Computed values

formula  case  method  remark  ground-state Bader charge of Zn [e]  Bader atomic charge q(Zn) in the core-hole final state, hole charge counted [e]
hydroxylated wurtzite ZnO(0001) (5.6 bridging OH/nm²)  surface Zn atom (bonded to H and 3 O; 1.0 Å below the adsorbate-free surface's top heavy atom) beside reacted SiHMe3 (split into C3H9Si (on O) and H (on Zn)), surface concentration Γ = 0.92 nm⁻²  r²SCAN on r²SCAN+rVV10 geometries  the slab has an unscreened polarization field; other products may be lower  1.03  1.63